Within GGA-PBEsol, diffusion of the Si vacancy along the coincidence interface of Si-terminated CoSi2(111) with Ru(0001) (matched at 7:13 surface cells, rotated by 5.2°, Ru strained by 2% and 2%) (remark: the same calculation in r2SCAN missed its lab check; an idealized interface) is found to have a segregation energy relative to the same defect in bulk CoSi₂ (negative = favourable) of -0.48 eV.
Within RPBE, diffusion of the interstitial H along the Σ5 (310)[001] symmetric tilt grain boundary in fluorite CoSi2 (remark: not checked against measurements) is found to have a segregation energy relative to the same defect in bulk CoSi₂ (negative = favourable) of -0.70 eV.